Simulation summary

Compound; Symmetry; Method; Maximum local spin moment [μ_B]
V2CrS4Se2; #156; DFT-LDA; 0.787